Calculated properties

RuPt4 (No. 166) | DFT (PBEsol) | volume: 14.7 Å³ per atom
Cu2Ga2GeO6 (No. 12), at 9 GPa | DFT (PBEsol) | volume: 11.0 Å³ per atom
Ba4Co2Ag2CN (No. 139) | HSE06 hybrid DFT | volume: 24.2 Å³ per atom
CoPt5Fe2 (No. 139) | HSEsol | volume: 14.0 Å³ per atom
Zn6SnO8 (Fm-3m) | DFT (PBEsol) | volume: 10.7 Å³ per atom
CaYPd6Au4 (No. 71) | DFT (PBEsol) | volume: 18.4 Å³ per atom
SnGe7C4 (No. 156), +1% uniaxial strain along [11-20] | PET-MAD-S 1.6 (machine-learned potential) | volume: 16.0 Å³ per atom
CMo2 (No. 164) | mBEEF | volume: 12.3 Å³ per atom
Ba2Ga2TaNbO10 (No. 2), +2.4% biaxial strain in the (001) plane | PET-OMAD-S (machine-learned potential) | volume: 14.7 Å³ per atom
Cs2PtCl2Br2 (Pmm2) | DFT (PBEsol) | volume: 38.1 Å³ per atom
PNO2F6 (Cmmm), at 0.5 GPa | HSE06+D3 (remark: doubtful: two programs disagree under rVV10) | volume: 11.8 Å³ per atom
Ca4Pd4ZnHg (No. 12) | PET-OMat-S (machine-learned potential) | volume: 22.6 Å³ per atom
RuCuBi2O6 (No. 146) | HSE06 hybrid DFT (remark: not the ground state; doubtful) | volume: 13.6 Å³ per atom
Sn2GeSi (No. 115), -1.5% biaxial strain in the (001) plane | revTPSS | volume: 27.6 Å³ per atom
Mn2AuC (No. 12) | DFT (PBEsol) | volume: 11.6 Å³ per atom
Zr2PSe2 (No. 12) | DFT-LDA | volume: 21.0 Å³ per atom